crystal	method	remark	result
Pm-3m NdHg(111) on P42/mnm ZnSb2O6(101)	r2SCAN+rVV10	this method failed a lab check: work of separation	separation work 4.20 J/m²
monoclinic NbSb2(10-1) deposited on orthorhombic TiGe2(111)	r2SCAN+rVV10	-	separation work 1.40 J/m²; minimum interfacial distance 2.55 angstrom; contact potential difference Φ(NbSb2) − Φ(TiGe2) 0.377 eV
orthorhombic CuTe(001) deposited on hexagonal Ru(0001)	r2SCAN+rVV10	-	separation work 1.78 J/m²; minimum interfacial distance 2.67 angstrom; contact potential difference Φ(CuTe) − Φ(Ru) -0.483 eV
ε-Ni3N(0001) deposited on face-centered cubic Au(110), lattice match 4	r2SCAN+rVV10	-	separation work 3.09 J/m²; minimum interfacial distance 2.44 angstrom; contact potential difference Φ(Ni3N) − Φ(Au) 0.273 eV
half-Heusler YNiSb(100) deposited on tetragonal ThOTe(001)	r2SCAN+rVV10	-	separation work 0.889 J/m²; minimum interfacial distance 2.55 angstrom; interface dipole -0.536 eV
Fm-3m CaS(100) on P4/nmm BaHfN2(001)	r2SCAN+rVV10	-	separation work 1.12 J/m²; minimum interfacial distance 2.79 angstrom; interface dipole 2.24 eV
R-3m KPrO2(10-14) on F-43m ZnS(110)	r2SCAN+rVV10	-	separation work 0.673 J/m²; minimum interfacial distance 1.95 angstrom; interface dipole -2.79 eV
tetragonal BaSrTi2O6(100) [perovskite (110)] deposited on Nowotny–Juza LiZnP(110)	r2SCAN+rVV10	-	separation work 1.18 J/m²; minimum interfacial distance 1.92 angstrom; interface dipole -0.939 eV
cubic YSe(100) deposited on tetragonal HfH2(101)	r2SCAN+rVV10	-	separation work 1.05 J/m²; minimum interfacial distance 2.27 angstrom; contact potential difference Φ(YSe) − Φ(HfH2) -0.954 eV
P21/c SrNb2O6(010) on Fm-3m Li2S(110)	r2SCAN+rVV10	-	separation work 0.768 J/m²; minimum interfacial distance 1.87 angstrom; interface dipole -0.173 eV
t-ZrO2(001) deposited on tetragonal NaMgAs(001)	r2SCAN+rVV10	-	separation work 0.357 J/m²; minimum interfacial distance 2.32 angstrom; interface dipole 0.643 eV
body-centered cubic Ta(111) deposited on face-centered cubic Rh(111)	r2SCAN+rVV10	-	separation work 5.40 J/m²; minimum interfacial distance 2.45 angstrom; contact potential difference Φ(Ta) − Φ(Rh) -1.29 eV
tetragonal Pt2Si(100) deposited on cubic TiN(100)	r2SCAN+rVV10	-	separation work 1.70 J/m²; minimum interfacial distance 1.92 angstrom; contact potential difference Φ(Pt2Si) − Φ(TiN) 2.54 eV
face-centered cubic Pt(110) deposited on L12 NbRh3(110), lattice match 3	r2SCAN+rVV10	-	separation work 6.39 J/m²; minimum interfacial distance 2.72 angstrom; contact potential difference Φ(Pt) − Φ(NbRh3) 1.41 eV
rhombohedral Sr2NI(0001) deposited on zircon-type ZrSiO4(100)	r2SCAN+rVV10	-	separation work 0.197 J/m²; minimum interfacial distance 3.26 angstrom; interface dipole -0.199 eV
hexagonal PbI2(0001) deposited on yellow TlI(010)	r2SCAN+rVV10	-	separation work 0.205 J/m²; minimum interfacial distance 3.74 angstrom; interface dipole -0.0295 eV
tetragonal TmOI(001) deposited on kesterite-type Cu2ZnSnS4(100)	r2SCAN+rVV10	-	separation work 0.192 J/m²
Fm-3m KBr(100) on P-4m2 Si3Ge(112) [diamond structure (110)]	r2SCAN+rVV10	-	separation work 0.193 J/m²; minimum interfacial distance 3.46 angstrom; interface dipole -0.483 eV
tetragonal Mo2N(001) deposited on cubic CdS(100)	r2SCAN+rVV10	this method failed a lab check: work of separation	separation work 2.03 J/m²
SnO(001) (litharge type) with a Sb(0001) overlayer	r2SCAN+rVV10	this method failed a lab check: a work of adhesion's change between two substrates	ideal work of separation (W_sep) 0.330 J/m²; Wad (capped at 2γ_metal) 0.327 J/m²; contact angle 85.0 deg
body-centered cubic Li(111) deposited on tetragonal MoO2(101), lattice match 3	r2SCAN+rVV10	-	separation work 3.07 J/m²; minimum interfacial distance 1.82 angstrom
hexagonal Ti2AlC(0001) deposited on monoclinic CoGe(001)	r2SCAN+rVV10	-	separation work 4.36 J/m²; minimum interfacial distance 2.16 angstrom; contact potential difference Φ(Ti2AlC) − Φ(CoGe) 0.869 eV
FeB-type TiB(101) deposited on rhombohedral PdCoO2(0001)	r2SCAN+rVV10	-	separation work 5.70 J/m²; minimum interfacial distance 2.29 angstrom; contact potential difference Φ(TiB) − Φ(PdCoO2) -0.604 eV
I4/mmm In(001) on Pm-3m ThTe(110)	r2SCAN+rVV10	-	separation work 1.50 J/m²; minimum interfacial distance 3.29 angstrom; contact potential difference Φ(In) − Φ(ThTe) 1.36 eV
P42/mnm RuIn3(101) on Pnma P2O5(100)	r2SCAN+rVV10	-	separation work 0.187 J/m²; minimum interfacial distance 2.81 angstrom; interface dipole -0.0416 eV
I41/amd HfSiO4(101) on F-43m GaAs(110)	r2SCAN+rVV10	-	separation work 0.512 J/m²; minimum interfacial distance 2.00 angstrom; interface dipole -0.311 eV
I41/amd Sn(100) on Pnnm CrB4(001), fit 3	r2SCAN+rVV10	-	separation work 2.09 J/m²; minimum interfacial distance 2.35 angstrom; contact potential difference Φ(Sn) − Φ(CrB4) -0.715 eV
tetragonal Pd4Se(110) deposited on cubic TiC(100)	r2SCAN+rVV10	-	separation work 2.98 J/m²; minimum interfacial distance 2.00 angstrom; contact potential difference Φ(Pd4Se) − Φ(TiC) 0.207 eV
t-ZrO2(100) deposited on rhombohedral LaAlO3(01-12)	r2SCAN+rVV10	-	separation work 1.86 J/m²; minimum interfacial distance 1.98 angstrom; interface dipole 1.52 eV
hexagonal Ti2InN(0001) deposited on hexagonal Ru(0001), lattice match 2	r2SCAN+rVV10	-	separation work 5.78 J/m²; minimum interfacial distance 2.40 angstrom; contact potential difference Φ(Ti2InN) − Φ(Ru) -0.280 eV
orthorhombic CaB2O4(101) deposited on half-Heusler ZrCoBi(100)	r2SCAN+rVV10	-	separation work 0.829 J/m²; minimum interfacial distance 1.95 angstrom; interface dipole -0.389 eV
I-42d CuBS2(101) on Fm-3m BaTe(100)	r2SCAN+rVV10	-	separation work 0.933 J/m²; minimum interfacial distance 2.52 angstrom; interface dipole 1.25 eV